DFT results

formula & space group & system & method & remark & result \\
\hline
triclinic WTiMo2Se7S & P1 & far pair & r2SCAN+D3(BJ) & - & unit-cell parameter a 6.630 angstrom; cell parameter along the b axis 6.660 angstrom; unit-cell parameter c 13.23 angstrom; minimum distance between the two sulfur atoms 4.452 angstrom \\
trigonal HgAsP & P3m1 & - & optB88-vdW & - & computed largest energy gap near the Fermi level 0.407 eV; computed HOMO-LUMO gap 0.407 eV \\
monoclinic SrAlSiN3 & P2_1 & Al_Sr^{0} defect, 48-atom cell, from the pure elements & LDA & doubtful: it includes the strain energy of another functional's geometry & defect formation energy 2.7 eV \\
trigonal BaCuO2 (barium cuprate) & P3_121 & (10-10) face, 11.4 Å film & HSE & - & work function φ 3.9 eV \\
orthorhombic HfCrSi & Pnma & Ta_Hf defect, 1 in 8 & r²SCAN & - & substitutional energy 0.5 eV \\
rhombohedral InGa3Al3N7 & R3m & Ga_Al^{0} defect (site 3 of 3), 42-atom cell, from the pure elements & GGA-PBEsol & - & defect formation energy 1.7 eV \\
LaPd7 & Fm-3m & Ce substituting for La, 1 in 4 & GGA-PBEsol & - & electronic density of states near the Fermi level (within about 0.4 eV) 1.059 states/eV per atom \\
rhombohedral Li2CaAg2As2(11-20) slab & R-3m & 11.0 Å film & GGA-PBEsol & doubtful & work function φ 4.4 eV \\
MgIrAgIn & F-43m & - & v2-sregTM & - & electronic density of states near the Fermi level (within about 0.2 eV) 0.400 states/eV per atom; mean Fermi velocity ⟨vF⟩ 7.973 10⁵ m/s \\
rhombohedral PdTe (palladium monotelluride) & R3m & v_Pd^{0} defect, 30-atom cell & HSE & - & electronic density of states near the Fermi level (within about 0.4 eV) 0.367 states/eV per atom \\
MgAgSn & I4/mmm & neutral B interstitial, 30-atom cell & HSE & - & electronic density of states near the Fermi level (within about 0.4 eV) 0.314 states/eV per atom \\
orthorhombic Bi2S2Se(010) slab & Immm & 13.8 Å film & rev-vdW-DF2 & - & computed direct gap Eg,dir 1.049 eV \\
orthorhombic Ni4Cu3Al7 & Amm2 & - & r2SCAN+rVV10 & - & electronic density of states near the Fermi level (within about 0.4 eV) 0.262 states/eV per atom \\
FrLiZnSe2 & I-4m2 & - & GGA-PBEsol & - & mh* (harmonic average over directions) 0.454 m_e; VRH shear modulus G 19.47 GPa; isotropic Young's modulus in the Voigt–Reuss–Hill (VRH) scheme 47.84 GPa; stiffness matrix element C11 64.37 GPa; stiffness matrix element C12 11.15 GPa; stiffness matrix element C13 18.16 GPa \\
MnCoPtGa & F-43m & - & MS1 & - & magnetic moment per atom 1.3 μ_B/atom \\
trigonal Hf3Zr2Se7Te3 & P3m1 & P_Se defect (site 6 of 7), 1 in 21 & r2SCAN+D3(BJ) & - & substitutional energy 1.6 eV \\